Calculated properties

a regular Si atom (as a self-trapping site) near the interface of amorphous HfO2 on amorphous SiO2, 2.9 Å into the amorphous SiO2 from interface 1, at a site bonded to 4 O; HISS (remark: one site in one model; one charge is only metastable; a nearby site is lower; not converged with the cell's size; the same calculation in HSE06 missed its lab check); Fermi level above the amorphous HfO$_{2}$ VBM at which charge states 0 and -2 have equal formation energy 6.78 eV; Fermi level above the amorphous HfO$_{2}$ VBM at which charge states -1 and -2 have equal formation energy 6.53 eV
(2×1)-reconstructed Si(001) slab with the remaining surface sites capped by Cl atoms, reaction F* + H* → HF(g) (recombinative desorption) at the two atoms of one dimer (Si-F and Si-H), cell area 2.36 nm²; transition-state theory on RPBE//r2SCAN+rVV10 (remark: r2SCAN+rVV10 missed its lab check on barriers; the products lie above the transition state; the saddle may be that of another motion); log_10 of the elementary rate constant k in s⁻¹ for passage over the barrier at T = 400 °C -5.4; log_10 of the elementary rate constant k in s⁻¹ for passage over the barrier at T = 600 °C -0.8; log_10 of the elementary rate constant k in s⁻¹ for passage over the barrier at T = 800 °C 2.0; log_10 of the elementary rate constant k in s⁻¹ for passage over the barrier at T = 1000 °C 4.0
AlP (F-43m), sheared along [1-10] on (111), cell otherwise free to relax; RPBE (remark: not checked against measurements); critical engineering shear strain at the stress peak 31.5 %
the reaction SiH3Cl* → SiH3* + Cl* on Ni/Si-terminated NiSi(111) precovered with 1.9 (Cp) per nm², 1.54 nm² cell; harmonic transition-state theory on optB88-vdW//rev-vdW-DF2 (remark: the same calculation in rev-vdW-DF2 missed its lab check on clean surfaces' barriers); log10 of the reverse reaction rate per site in s⁻¹ at unit coverages and 300 °C -3.1; log10 γ (reaction probability per gas-phase collision with the surface, no blocking by the layer, 300 °C) -1.7